crystal; case; functional; remark; result
hydroxylated m-ZrO2(-111) with 4.5 bridging OH/nm²; reaction MoO2Cl2 → MoO2Cl* + Cl*, 1.33 nm² surface unit cell, gas-phase pressure of 10 Pa; transition-state theory on optB88-vdW//r2SCAN+rVV10; "r2SCAN+rVV10 missed its lab check on sticking probabilities; includes a rearrangement of the surface; other bonds change too; with estimated vibrations"; log10[k(250 °C)/s⁻¹] for the adsorbed precursor state reacting 7.9
amorphous InGaZnO4 with a low mass density of 5.24 g cm⁻³; "O atom (bonded to 2 Ga and 1 Zn; 3.43 Å from the defect) at an O vacancy (charge +2; the missing O was bonded to 1 Ga and 2 Zn; nearest metals Zn at 1.9 Å, Zn at 2.0 Å, Ga at 2.2 Å, Zn at 3.3 Å and Ga at 3.5 Å)"; HSE06 on r2SCAN geometries; "such values missed their lab check; a learned potential made the glass"; ¹⁷O quadrupolar coupling constant C_Q 4.27 MHz
delta-titanium nitride; carbon-for-nitrogen substitution complexed with a nitrogen vacancy (C_{N}–V_{N}), lowest-energy structure on the migration pathway; r2SCAN meta-GGA; "a rival form or path lies close; not checked against measurements"; "lowest eigenvalue of the elastic dipole tensor (positive for lattice expansion) 1.3 eV; second-largest principal component of the elastic dipole tensor (positive if the defect expands the lattice) 1.5 eV; maximum eigenvalue of the elastic dipole tensor Pij (positive = expansive) 1.5 eV"
methylated a-SiO2 (SiOCH model) with 2.8 Si-CH3 and 1.4 OH per nm²; dicarbonyl(cyclopentadienyl)cobalt adsorbed, simulation cell cross-section 1.45 nm²; optB88-vdW//r2SCAN+rVV10; "not checked against measurements; one patch of a glass that a learned potential made; the slab may have a lower form"; non-dissociative adsorption energy (negative if bound) -0.94 eV